First-principles data

crystal, space group, method, calculated smallest direct gap [eV]
Mg6SSe5, "C2/m, monoclinic", r²SCANh, 3.241